Calculated properties

| Crystal | Space group | Case | Functional | Calculated widest gap near the Fermi level [eV] | Calculated gap between filled and empty levels [eV] | experiment |
|---|---|---|---|---|---|---|
| cinnabar-type HgSe | P3_221 | substitutional Pt on the Hg site (Pt_Hg), site fraction 1/12 | vdW-DF-C09 | 0.259 | 0.259 | undoped HgSe (F-43m): band gap = 0.0 eV (zero-gap material) |